DFT results

With DD-r2SCAN, we obtain for a nearest-neighbor Ca_Ga–Cd_Ga pair in alpha-gallium mononitride (total magnetic moment 0 μB for q = 0 and 1 μB for q = -1) (remark: the spin is unsure; may be a broken-symmetry spin state) a mass-weighted structural difference ΔQ = (Σ mi ΔR_i²)^½ between charge states 0 and -1 of 2.07 amu^½ Å and a largest atomic displacement between the 0 and -1 charge states of 0.16 Å.
Calculations on vanadium in an interstitial position in hexagonal tantalum disilicide (TaSi2) (P6_222) with r2SCAN (remark: not checked against measurements) yield a solution energy of V relative to bulk V of 3.68 eV.
With HSE06, we obtain for the P_Si defect in orthorhombic disilicon dinitride oxide (Si2N2O) (Cmc2_1) (total magnetic moment 1 μB for q = 0 and 0 μB for q = -1) (remark: one charge is never the lowest (negative U); it has rearranged away from the named sites) a mass-weighted structural difference ΔQ = (Σ mi ΔR_i²)^½ between charge states 0 and -1 of 7.02 amu^½ Å and a largest atomic displacement between the 0 and -1 charge states of 1.04 Å.
Calculations on an O atom (neighbours In at 2.15 Å (which has 5 O), In at 2.16 Å (5 O), In at 2.16 Å (4 O), In at 2.52 Å (5 O); 2.48 Å from the defect) at an O vacancy holding one H (charge -1; as H on metal; the missing O was bonded to 3 In and 1 Ga; nearest metals In at 1.8 Å, Ga at 1.9 Å, In at 2.4 Å, In at 2.8 Å and In at 3.4 Å) in amorphous 10:1:1 indium-gallium-zinc oxide with r2SCAN ΔSCF (remark: not checked against measurements; a learned potential made the glass; it may ionize in a larger cell; metals trap two of the electrons, and in HSE06 such forms are almost never as stable as charge +1; without the cell's charged background, about 0.2 eV higher per unit of positive charge) yield an O 1s BE shift vs. mean O BE of the defect-free film of -0.23 eV.
Calculations on the etch step (*Ge)(*GeF)(*Si)SiF + F2(g) → (*GeF)(*Si)SiF2 + *GeF (F2 breaking the Si-Ge back bond) on Si0.5Ge0.5(100)-(2×1), with one F on each dimer atom (at the Si that starts bonded to F at 1.59, Si at 2.35, Ge at 2.39 and Ge at 2.47 Å, whose 2.39 Å bond breaks, 1.22 nm² cell) with HSE06-D3(BJ)//r2SCAN+rVV10 (remark: not checked against measurements; one random arrangement of the alloy) yield a product energy relative to the separated reactants of -6.27 eV.
With HSE06 ΔSCF on r2SCAN+rVV10 geometries, we obtain for a C atom (bonded to H, 2 C and Hf; one of 5 alike) of intact adsorbed HfCp(NMe2)3 on amorphous SiO2 with 4.1 F per nm² (coverage 0.69 per nm²) (remark: not checked against measurements; one small patch, and a learned potential made the glass; the surface is metastable, as it has a lower form) a C 1s CLS (zero at C attached to H, 2 C and Hf in gas-phase Hf(C5H5)(NMe2)3) of 0.51 eV.
With B3LYP-D4/C-PCM with 12 explicit outer waters, we obtain for aqueous [Cd(H3SiO4)2(H2O)4] (octahedral, singlet, ligand bound by 2 O, protonated at O ×6; ligand, in any protonation state: silicate) a ⟨r(Cd–O_lig)⟩ of 2.269 Å, an average Cd–O distance to the coordinated water molecules of 2.391 Å, a number of H-bonds donated by the solute to the outer waters of 8 and a H-bond count with outer waters (solute as acceptor) of 7.
Calculations on the etch step (*C)2(*CH)CH + OH(g) → (*C)2(*CH)C• + H2O(g) (OH• taking H) on mono-H diamond(100)-(2×1), one H per dimer atom (1.01 nm^2 surface supercell) with rev-vdW-DF2//r2SCAN+rVV10 (remark: not checked against measurements) yield an E_ads before reaction (negative = bound) of -0.56 eV, a reaction energy ΔE = E(separated products) − E(separated reactants) of -0.78 eV, a reaction energy from the separated reactants to the adsorbed products, before desorption of -1.12 eV and an energy change on desorption of the gaseous product of 0.35 eV.
Calculations on the band of the symmetric Co-O stretch of O bonded to three Co (one mode per cell) at the reacting site after the step MoO2Cl2 → MoOCl2* + O* on bare Co(0001) (0.8 nm² cell) with r2SCAN+rVV10 (remark: such values missed their lab check in r2SCAN+rVV10; the product may have lower forms) yield a harmonic normal-mode frequency of 572 1/cm.
Calculations on one Ar atom in a-TiSi2O6 (at one cell's bottleneck, in a ring of 1 Ti, 7 Si and 8 O atoms, centred 1.75 Å from the nearest atom of the undisturbed glass, closest contact Ar to O 2.66 Å) with r2SCAN on r2SCAN+rVV10 geometries (remark: not checked against measurements; a learned potential made the glass) yield a bottleneck energy of the easiest permeation path through the glass, relative to the permeant in vacuum of 1.45 eV and a diffusion activation energy ED (maximum along the most favourable pathway through the glass, measured from the most stable site) of 1.51 eV.
Calculations on a nearest-neighbor O_N–Vac_B pair in hexagonal boron nitride (at the measured lattice, charge 0, C2v symmetry, atom: the defect's O, with 2 B as neighbours) with PBEsol yield an ωE (stiffest axis, all other atoms clamped) of 922 1/cm.
With r2SCAN, we obtain for Ge-doped InAlP2 (P-4m2, 1.4×10²¹ cm⁻³, 12.5% of Al sites substituted) (ordered alloy, periodically repeated neutral dopants, lattice constants fixed at the undoped r2SCAN values, no SOC) (remark: not checked against measurements) a computed mean energy of the minority-spin Ge s level in the gap (above the valence band edge) of 1.88 eV, a computed bottom of the minority-spin Ge s level in the gap (above the valence band edge) of 1.63 eV, a computed top of the minority-spin Ge s level in the gap (above the valence band edge) of 2.01 eV, a filling of the minority-spin Ge s level in the gap of 5 % and a share on Ge of the minority-spin Ge s level in the gap of 27 %.